First-principles data

At the DFT-r2SCAN level, Ca2Pd3Si (R-3m) (+2% biaxial strain in the (11-20) plane) shows a density of states within about 0.2 eV of the Fermi level of 0.288 states/eV per atom, an energy relative to the unstrained cell of 8.931 meV/atom and a mean in-plane stress, positive in tension of 3.733 GPa.